Crystal	Space group	Functional	Result
monoclinic Y$_2$Ir$_2$Zn$_3$	C2/m	r²SCAN	free-carrier plasma energy without interband screening 3.76 eV; smallest principal Drude plasma energy ħω_p 3.44 eV; lowest plasmon energy 13.45 eV; localized surface plasmon resonance quality factor −ε$_1$/ε$_2$ at 633 nm 0.36; solar energy absorption of an opaque layer 40 %; visible transmittance T$_{vis}$ at a film thickness of 10 nm 32 %
trigonal SrIn$_2$Sn$_2$	P$\bar{3}$m1	r²SCAN	free-carrier plasma energy without interband screening 2.46 eV; smallest principal Drude plasma energy ħω_p 1.77 eV; lowest plasmon energy 11.70 eV; solar energy absorption of an opaque layer 48 %; visible transmittance T$_{vis}$ at a film thickness of 10 nm 13 %; spectral width of the hyperbolic regime 0.00 eV
tetragonal CaFeCuC	P4/nmm	r²SCAN	free-carrier plasma energy without interband screening 2.68 eV; smallest principal Drude plasma energy ħω_p 1.32 eV; lowest plasmon energy 11.70 eV; localized surface plasmon resonance quality factor −ε$_1$/ε$_2$ at 633 nm 0.22; solar energy absorption of an opaque layer 47 %; visible transmittance T$_{vis}$ at a film thickness of 10 nm 37 %
hexagonal Nb$_6$NiAs$_2$	P$\bar{6}$2m	r²SCAN	free-carrier plasma energy without interband screening 2.92 eV; smallest principal Drude plasma energy ħω_p 2.75 eV; lowest plasmon energy 20.05 eV; solar energy absorption of an opaque layer 40 %; visible transmittance T$_{vis}$ at a film thickness of 10 nm 18 %; spectral width of the hyperbolic regime 0.00 eV
tetragonal TaVPd	P4/nmm	r²SCAN	free-carrier plasma energy without interband screening 4.68 eV; smallest principal Drude plasma energy ħω_p 3.45 eV; lowest plasmon energy 11.91 eV; solar energy absorption of an opaque layer 41 %; visible transmittance T$_{vis}$ at a film thickness of 10 nm 16 %; spectral width of the hyperbolic regime 0.00 eV
tetragonal La$_3$Pd$_7$Ge$_2$	I4/mmm	r²SCAN	free-carrier plasma energy without interband screening 3.25 eV; smallest principal Drude plasma energy ħω_p 2.73 eV; lowest plasmon energy 10.98 eV; solar energy absorption of an opaque layer 48 %; visible transmittance T$_{vis}$ at a film thickness of 10 nm 26 %; spectral width of the hyperbolic regime 0.00 eV
tetragonal Nb$_5$GaSn$_2$	I4/mcm	r²SCAN	free-carrier plasma energy without interband screening 2.93 eV; smallest principal Drude plasma energy ħω_p 2.45 eV; lowest plasmon energy 19.62 eV; solar energy absorption of an opaque layer 43 %; visible transmittance T$_{vis}$ at a film thickness of 10 nm 21 %; spectral width of the hyperbolic regime 0.00 eV
hexagonal Y$_3$ZnGa$_3$Sn$_2$	P$\bar{6}$2m	r²SCAN	free-carrier plasma energy without interband screening 3.18 eV; lowest plasmon energy 13.89 eV; solar energy absorption of an opaque layer 40 %; visible transmittance T$_{vis}$ at a film thickness of 10 nm 15 %; spectral width of the hyperbolic regime 0.00 eV; mean interband ε″ (800–2500 nm) 33